{"formula": "CuAsH4", "sg": "Cmmm", "case": "P = 4 GPa", "xc": "rev-vdW-DF2", "N(E_F) [states/eV per atom]": 0.185}
{"formula": "Y2ScAlN4", "sg": "R3m", "case": "R3m order with 10% unlike pairs", "xc": "GGA-PBEsol", "ΔE relative to the R3m ordered structure (20% unlike pairs) [meV atom⁻¹]": 10.87}
{"formula": "Ni2AgAl2", "sg": "R-3m", "xc": "GGA-PBEsol", "electronic DOS in a window of about ±0.2 eV centered on the Fermi energy [states/eV per atom]": 0.512, "direction-averaged ω_p [eV]": 5.143, "ω_p (basal plane) [eV]": 5.364, "Drude plasma energy ħω_p along the c axis [eV]": 4.669, "direction-averaged ρλ [10⁻¹⁶ Ω m²]": 10.11, "(ρλ)_ab [10⁻¹⁶ Ω m²]": 8.948}
{"formula": "Mn2ZnTe4", "sg": "Fd-3m", "xc": "GGA-PBE", "magnetization M [μB per atom]": 1.12}
{"formula": "orthorhombic RuB2", "case": "uniaxial [001] strain of -1%", "xc": "GGA-PBEsol", "electronic DOS in a window of about ±0.2 eV centered on the Fermi energy [states/eV per atom]": 0.217, "E_strain [meV atom⁻¹]": 1.877, "applied uniaxial stress (σ > 0 for tension) [GPa]": -6.993}
{"formula": "WTaTiN3", "sg": "Pm", "case": "P = 1.5 GPa", "xc": "GGA-PBEsol", "calculated band gap [eV]": 0.00}
{"formula": "PdPtGe", "sg": "Pm", "case": "+1.6% biaxial strain in the (010) plane, other dimensions held", "xc": "PET-OMAD-S (machine-learned potential)", "E_strain [meV atom⁻¹]": 8.848, "average in-plane stress (tensile positive) [GPa]": 5.793}
{"formula": "beta′-RuNb", "case": "uniaxial [110] strain of -1.2%", "xc": "PET-OMat-S (machine-learned potential)", "E_strain [meV atom⁻¹]": 0.880, "applied uniaxial stress (σ > 0 for tension) [GPa]": -1.460}